Computed values

YMnCrSi2 (space group I-4m2), Lu substituting for Y, 1 in 5; MACE-MPA-0 (machine-learned potential); ΔE_sub: 0.16 eV
TaVN (space group P3m1, No. 156), bismuth on the tantalum site (Bi_{Ta}), 1-in-9 replacement; DFT-HSE06; ΔE_sub: 4.76 eV